First-principles data

Formula & Space group & Method & Magnetic moment per atom [μB/atom] \\
\hline
SrFeIrO6 & P312 & r2SCAN+U & 0.00 \\
VTe2 & C2/m & r2SCAN+rVV10 & 0.43 \\
InMo4S8 & F-43m & r²SCAN & 0.08 \\
Ba2La2MnW2O12 & R-3m & r2SCAN+U & 0.00 \\
Gd2MoO6 & C2/c & r²SCAN & 0.00 \\
CsMnP & P4/nmm & r2SCAN+rVV10 & 0.00 \\
LaTi3O7 & P2_1/m & r2SCAN+U & 0.00 \\
Ba2NiTe4O10Cl2 & P-1 & r2SCAN+U & 0.00 \\